According to PET-MAD-S 1.6 (machine-learned potential), Sc₃In₃SnSe₈ [No. 166] (at 4 GPa) has a volume per atom of 24 A^3/atom.